| Crystal | Symmetry | Method | Electron effective mass mn* (density of states) [m_e] | 300 K effective density of conduction-band states NC [per cm³] | E_CB2 − E_CB1 [eV] | Hole effective mass mp* [m_e] | Density-of-states mass md* for holes [m_e] | Effective density of states at the valence band edge at 300 K [per cm³] |
|---|---|---|---|---|---|---|---|---|
| CsLa₂CuS₄ | Cmcm, orthorhombic | r2SCAN+rVV10 | 0.92 | 2.2e+19 | 0.00 | 3.1 | 5.4 | 3.2e+20 |